[transition-state theory on RPBE//r2SCAN+rVV10] SnF4 (001) surface, ligand transfer F* + AlCl(CH3)2 → CH3* + AlFCl(CH3), which hands CH3 to a top Sn atom (originally bonded to 6 F), A = 1.65 nm² per surface cell (remark: r2SCAN+rVV10 missed its lab check on barriers; a higher saddle may lie on the way; the barrier may be largely the molecule's release from another site): log10 of the rate of crossing the barrier in s⁻¹ (from the gas at 1 Torr, per free site, 150 °C) = -12.9, log10 of the rate of crossing the barrier in s⁻¹ (from the gas at 1 Torr, per free site, 250 °C) = -10.7, log10 of the rate of crossing the barrier in s⁻¹ (from the gas at 1 Torr, per free site, 350 °C) = -9.2
[r2SCAN meta-GGA] non-crystalline InGaZnO4 formed by cooling at 270 kelvin per picosecond, In atom (neighbours O at 2.14, 2.16, 2.25 and 2.27 Å; nearest metal Ga at 3.06 Å; 2.02 Å from the defect) with the most spin in its sphere at an O vacancy with one H 3.7 Å away (charge 0; as H on metal; the missing O was bonded to 2 In and 1 Ga; the metals nearest to the vacant site are In at 2.0 Å, Zn at 2.2 Å, Zn at 2.6 Å, Zn at 2.7 Å and Ga at 2.9 Å) (remark: not checked against measurements; a learned potential made the glass; it may ionize in a larger cell; this method's Ga and In couplings were 30 to 70% too small in two measured radicals; the isotropic part lacks core polarization): isotropic ¹¹⁵In hyperfine coupling = 5975 MHz, principal ¹¹⁵In hyperfine value (smallest in size) = 5907 MHz, principal ¹¹⁵In hyperfine value (middle in size) = 5910 MHz, principal ¹¹⁵In hyperfine value (largest in size) = 6109 MHz
[harmonic transition-state theory on r2SCAN+rVV10//rev-vdW-DF2] SiH2Cl2* → SiHCl2* + H* step on CoSi2(111) with Si termination and 4.0 Cp per nm² preadsorbed, lateral cell area: 1.49 nm² (remark: the same calculation in rev-vdW-DF2 missed its lab check on clean surfaces' barriers; the layer has a lower arrangement that the search missed; the layer rearranges into a higher form than its reference, and a lower one may exist): log10 of the forward rate constant in s⁻¹ (200 °C) = -0.8, log10 of the forward rate constant in s⁻¹ (300 °C) = 1.2, log10 of the forward rate constant in s⁻¹ (400 °C) = 2.7, log10 of the reaction probability per collision from the gas (300 °C, if the layer doesn't block it) = -10.9
[HSE06 hybrid DFT] amorphous Al2O3 film on amorphous InGaZn4O7, Ga atom (bonded to 4 O at 1.82 to 1.90 Å; 3.2 Å from the defect's centre; 3.5 Å into the amorphous InGaZn4O7 from the interface) at an O vacancy with added N (charge +2; spin moment 1 μB; 0.6 Å into the amorphous InGaZn4O7 from the interface) in a stack (remark: one small model of the interface; includes a wider rearrangement of the stack): intrinsic-atomic-orbital (IAO) charge of Ga (ground state) = 0.97 e
[HSE06 (relaxed in HSE06)] V_OH defect (one H inside an O vacancy) in a-In-Al-Zn-O with In:Al:Zn = 3:1:2 (remark: a learned potential made the glass; not checked against measurements): standard deviation over sites of the reaction energy per H of filling the vacancy from H2 gas (charge +2 when empty and +1 when filled, Fermi level at the conduction band minimum) = 0.51 eV
[r2SCAN on r2SCAN+rVV10 geometries] θ-TaN(0001), with a full layer of NH in the places of the next N, surface N atom (bonded to 3 Ta, and to Mo of the adsorbate; 0.1 Å above the adsorbate-free surface's top heavy atom) beside the adsorbed product of the step N-H* + MoO2Cl2 → N-MoO2Cl* + HCl, 1.12 nm⁻² coverage (remark: an idealized termination; the program warned about the relaxation's electronic state; the product may have lower forms): Bader charge of N (ground state) = -1.45 e, Bader charge of N (with the core hole, counting its charge) = -1.26 e
[r2SCAN meta-GGA] cubic BN in F-43m, complex formed by sulfur at the nitrogen position and silicon at the boron position, net charge 0 e: Bader charge of B (one atom 2.9 Å from the defect's centre) = 1.05 e, Bader charge of B (mean over 2 atoms 3.1 Å from the defect's centre) = 2.19 e, Bader charge of N (mean over 2 atoms 3.5 Å from the defect's centre) = -2.23 e, Bader charge of N (one atom 4.1 Å from the defect's centre) = -2.16 e, Bader charge of B (one atom 4.9 Å from the defect's centre) = 2.20 e
[HSE06 hybrid DFT] HfO2 in Pca21, Zr on Hf's site next to Zr on Hf's site, charge -1, spin 1/2, about C1 symmetry, nucleus: Hf with 7 O at 2.04 to 2.27 Å, 3.52 Å from the atom with the most spin (remark: hardly checked against measurements for such a metal; the electron may be partly the host's own; the isotropic part lacks core polarization): principal ¹⁷⁷Hf hyperfine value (smallest in size) = 11.0 MHz, principal ¹⁷⁷Hf hyperfine value (middle in size) = 11.4 MHz, principal ¹⁷⁷Hf hyperfine value (largest in size) = 12.2 MHz